First-principles data

We ran PBEsol on In3Hf2Zn (P2/m, #10) and found that its atomic volume is 20 Å³/atom.

When AuSr2Sb (Fm-3m, #225) is calculated with LDA, the VRH Poisson's ratio is 0.264, the speed of sound (longitudinal, polycrystalline) is 3.406 km/s, the isotropic aggregate V_S is 1.930 km/s and the Debye temperature derived from elastic moduli is 210.5 K.